DFT results

Formula	System	Method	Remark	¹⁷O QCC (C_Q) [MHz]
amorphous phase of In-Ga-Zn-O with 4:1:1 cation stoichiometry	O atom (bonded to 2 In and 1 Ga; 2.10 Å from the defect) at interstitial H (charge -1; as a hydroxyl; nearest metals Zn at 2.4 Å, In at 2.7 Å, In at 3.1 Å, Ga at 3.1 Å and Ga at 3.2 Å)	HSE06 on r²SCAN geometries	such values missed their lab check; a learned potential made the glass; it may ionize in a larger cell; metals trap two of the electrons, and in HSE06 such forms are almost never as stable as charge +1; includes a lasting rearrangement of the glass	3.48